Computed values

- (110)-oriented Ir2AuZn3 surface (space group P4/mmm, no. 123), t_film = 6.5 Å: PET-MAD-S 1.6 (machine-learned potential) E_surf 1.57 J/m2
- Ba3SrCd4Sb4Br4 (space group Pm, no. 6): r2SCAN0 calculated electronic band gap 1.61 eV
- NiCu, (001)-oriented slab, approx. thickness 12 Å, Ag instead of the outermost Cu: PBEsol average distance from each atom to its closest neighbor 2.446 angstrom, z_max − z_min of the atomic positions 11.15 angstrom, dNN between a substituted site and the rest of the film 2.534 angstrom
- (110)-oriented TiNbWAl surface (space group F-43m, no. 216), t_film = 11.2 Å: PET-OMat-S (machine-learned potential) E_surf 2.09 J/m2
- TiRhAs (space group F-43m), (110) surface, 4.1 Å film: SCAN+rVV10 (remark: doubtful: it includes the strain energy of another functional's geometry) E_surf 2.03 J/m2
- YCuP, (11-20) film, about 8 Å thick (on the ordered crystal's own axes): r²SCAN electronic DOS in a window of about ±0.2 eV centered on the Fermi energy 0.673 states/eV per atom
- (010)-oriented VHf2NbC4 surface (space group C2/m, no. 12), t_film = 4.7 Å: HSEsol E_vac − EF 3.92 eV
- DyNiSb2 (space group P4/nmm, no. 129): r²SCAN electronic DOS in a window of about ±0.2 eV centered on the Fermi energy 1.554 states/eV per atom, spin polarization P close to the Fermi level -63.20 %, largest single-site spin moment (m_max) 4.644 Bohr magnetons
- SrS3 (strontium trisulfide) (space group P-421m, no. 113), (100) facet, t_film = 13.3 Å: PBEsol E_surf 0.43 J/m2
- NaCu3ZrTeSeS2 (space group Cm, no. 8): WC directionally averaged hole effective mass (harmonic mean) 0.662 m₀
- FeRh2Al8, (001) film, about 11 Å thick (on the ordered crystal's own axes), with In for the outermost Al: r²SCAN electronic DOS in a window of about ±0.2 eV centered on the Fermi energy 0.239 states/eV per atom
- HfZrTiNi (space group I4/mmm, no. 139): optB88-vdW (remark: doubtful: it includes the strain energy of another functional's geometry) E_f -0.20 eV per atom